At the PBEsol+D3(BJ) level, AlHgSeTe3Tl (P1) (remark: doubtful: it includes the strain energy of another functional's geometry) shows a heat of formation of -0.18 eV atom⁻¹.